DFT results

Compound	Symmetry	Case	Theory	Remark	Relative energy vs. the P4/nmm polymorph [meV atom⁻¹]
WS₃ (tungsten(VI) sulfide)	P4/ncc	-	vdW-DF-C09	doubtful: it includes the strain energy of another functional's geometry	-322.4
CuNi	Pm3̄m	-	r²SCAN	doubtful: it includes the strain energy of another functional's geometry	91.65
FeSe (iron monoselenide)	P6₃mc	-	LDA	doubtful: it includes the strain energy of another functional's geometry	339.4
FeNi	P4/nmm	started as Cmme	EAM (force field)	-	0.00